Calculated properties

YSc₄InN₆ (Pm, monoclinic)
functional: LDA
remark: doubtful: it includes the strain energy of another functional's geometry
mixing energy relative to Sc₅InN₆ and Y₅InN₆ in the P2/m structure: 24.49 meV/atom

GeSbTe₃ (R3̄, rhombohedral)
functional: optB88-vdW
formation energy: -0.09 eV atom⁻¹

Sn5Se4Te (R-3m)
functional: PET-MAD-S 1.6 (machine-learned potential)
bulk modulus B0: 47 GPa

Pb₇Si (P4̄3m, cubic)
functional: r2SCAN
ρ_calc: 7.927 g/cc
mean distance to the closest neighbouring atom: 2.841 Å
lattice parameter along the a axis: 6.766 Å
mean bond length between the Pb site and its 4 nearest neighbours: 2.960 Å

Li₃PSe₄ (lithium tetraselenophosphate) (Pmn2₁, orthorhombic), at a pressure of 6 GPa
functional: M06
theoretical Eg (direct): 3.876 eV

Ti₂Pt₂GeSi (P4̄m2, tetragonal), (001) plane strained biaxially by -2.4%
functional: PBEsol
theoretical Eg (direct): 0.802 eV

AuF (gold monofluoride) (I4/mmm, tetragonal)
functional: rVV10
average volume per atom: 16.4 Å³ per atom

Rb₂AsCl₅ (I4mm, tetragonal)
functional: LDA
remark: doubtful
harmonic average of the effective mass of holes over crystal directions: 1.793 m₀